Calculated properties

film of hexagonal CaP(101̄0) on cubic GaN(110); r2SCAN+rVV10; W_sep 1.92 J/m²; shortest interatomic distance across the interface 1.76 Å; interface dipole potential -2.29 eV
film of rhombohedral RbNdO₂(101̄4) on TiO₂(110) (P4₂/mnm); r2SCAN+rVV10; W_sep 1.21 J/m²; shortest interatomic distance across the interface 1.75 Å; interface dipole potential -2.92 eV
film of tetragonal MnIr(101) on monoclinic Pt₃Si(110); r2SCAN+rVV10; W_sep 4.44 J/m²; shortest interatomic distance across the interface 2.42 Å; interfacial contact potential -0.63 eV
film of orthorhombic Zn₂SnO₄(010) [spinel (110)] on trigonal Te(101̄0); r2SCAN+rVV10; W_sep 0.81 J/m²; shortest interatomic distance across the interface 2.15 Å; interface dipole potential -0.02 eV
P-4m2 AlInAs2(112) [zincblende (110)] on I4/mmm Ba2ZrS4(001); r2SCAN+rVV10; W_sep 0.52 J/m²; shortest interatomic distance across the interface 2.26 Å; interface dipole potential 1.36 eV
P-3m1 AgScSe2(10-12) on Pnma SrCaGe(001); r2SCAN+rVV10; W_sep 1.08 J/m²; shortest interatomic distance across the interface 2.51 Å; interface dipole potential 1.83 eV
film of cubic NbO(110) on cubic YIr₂(110); r2SCAN+rVV10; W_sep 3.96 J/m²; shortest interatomic distance across the interface 2.21 Å; interfacial contact potential -1.86 eV
two-layer TcO₃F slab; r2SCAN+rVV10; work of separation W_sep 0.276 J/m²; shear-mode force constant per unit area 44.6 GPa/nm; van der Waals gap (nucleus to nucleus) 1.071 Å
Sn(100)/SiO₂(110) (rutile structure) interface; r2SCAN+rVV10 (remark: this method failed a lab check: a work of adhesion's change between two substrates); W_sep 0.60 J/m²; Wad (capped at 2γ_metal) 0.60 J/m²; wetting angle θ 90 deg; vs observed: Sn on SiO2: work of adhesion = 0.253 J/m² (505 K, liquid metal, in ultrahigh vacuum, sessile drop)
Pm-3m CsPbF3(110) on P63mc CdS(11-20); r2SCAN+rVV10; W_sep 0.47 J/m²; shortest interatomic distance across the interface 2.24 Å; interface dipole potential -1.49 eV
Ta(110) on NaF(001) (rock salt structure); r2SCAN+rVV10 (remark: this method failed a lab check: a work of adhesion's change between two substrates); W_sep 0.42 J/m²; Wad (capped at 2γ_metal) 0.42 J/m²; wetting angle θ 148 deg
film of orthorhombic BaMgF₄(010) on zircon-type CaCrO₄(101); r2SCAN+rVV10; W_sep 0.86 J/m²; shortest interatomic distance across the interface 2.21 Å; interface dipole potential 1.37 eV